First-principles data

Formula & Symmetry & Theory & Result \\
\hline
Au5Ga & #65 & DFT-r2SCAN & interband ε2 (0.5 eV) 81; interband ε2 (0.75 eV) 56; interband ε2 (1 eV) 42; interband ε2 (1.25 eV) 27; interband ε2 (1.5 eV) 15; interband ε2 (2 eV) 9.4 \\
SrYAuTe3 & Cmcm & r²SCAN+rVV10 & electron density of states mass 1.3 m_e; effective density of conduction states at 300 K 3.5e+19 per cm³; distance to the next conduction band 0.00 eV; hole mass 0.39 m_e; hole density of states mass 0.52 m_e; effective density of valence states at 300 K 9.3e+18 per cm³ \\
Er5NiPb3 & #193 & DFT-r2SCAN & interband ε2 (3 eV) 12; interband ε2 (5 eV) 9.1 \\
Ba2AuPaTe5 & #36 & r²SCAN+rVV10 & mean Bader basin volume (Ba) 28.2 Å³; mean Bader basin volume (Au) 26.7 Å³; mean Bader basin volume (Pa) 22.2 Å³; mean Bader basin volume (Te) 41.2 Å³ \\